DFT results

Task: estimate the HSE06 result for a gallium–arsenic divacancy (V_Ga–V_As) in GaAs (charge +1, spin 1/2, about Cs symmetry, nucleus: As with 4 Ga at 2.45 to 2.47 Å, 4.06 Å from the atom with the most spin) (remark: sensitive to the k-mesh; the isotropic part lacks core polarization; in a test radical the isotropic part was over 25% off the all-electron value).
Answer: smallest-magnitude principal value of the ⁷⁵As hyperfine tensor -1.26 MHz, intermediate-magnitude principal value of the ⁷⁵As hyperfine tensor -1.76 MHz and ⁷⁵As principal hyperfine coupling constant of largest magnitude 48.8 MHz